Computed values

MoVSi2 (No. 10) by r2SCAN => density of states N(E) averaged over approximately E_F ± 0.2 eV 0.650 states/eV per atom, mean carrier speed at the Fermi energy 5.465 10⁵ m/s
Ga4NP2Bi (No. 25) by LDA => density of states N(E) averaged over approximately E_F ± 0.2 eV 0.230 states/eV per atom
Tl2Ga2AlSb5 (No. 160) by r2SCAN => density of states N(E) averaged over approximately E_F ± 0.2 eV 0.040 states/eV per atom
Ta2AuAl (No. 35), on the lattice of Ta2AuZn by optB88-vdW => density of states N(E) averaged over approximately E_F ± 0.2 eV 0.539 states/eV per atom, mean carrier speed at the Fermi energy 3.983 10⁵ m/s
BaCuAgSnGe (No. 44) by r2SCAN => density of states N(E) averaged over approximately E_F ± 0.2 eV 0.358 states/eV per atom
ZrPtAl (P-62m) by WC => density of states N(E) averaged over approximately E_F ± 0.2 eV 0.444 states/eV per atom
RhPt5 (No. 65), +3% biaxial strain in the (010) plane by r2SCAN => density of states N(E) averaged over approximately E_F ± 0.2 eV 1.811 states/eV per atom, strain energy per atom 20.04 meV/atom, average in-plane stress (tensile positive) 6.213 GPa
Co6N (No. 162) by r2SCAN-L => density of states N(E) averaged over approximately E_F ± 0.2 eV 1.087 states/eV per atom, spin polarization ratio near the Fermi energy -52.26 %, maximum atom-resolved spin moment 1.631 μB
Sn2Hg3Se2Te3 (R3m) by r2SCAN+rVV10 => density of states N(E) averaged over approximately E_F ± 0.2 eV 0.271 states/eV per atom
Ni2GaGe (No. 194) by AM05 => density of states N(E) averaged over approximately E_F ± 0.2 eV 0.316 states/eV per atom
LaZn5P (No. 123), on the lattice of LaPd5P by optB88-vdW => density of states N(E) averaged over approximately E_F ± 0.2 eV 0.523 states/eV per atom
BaPtBiO6 (No. 149) by r2SCAN => density of states N(E) averaged over approximately E_F ± 0.2 eV 0.873 states/eV per atom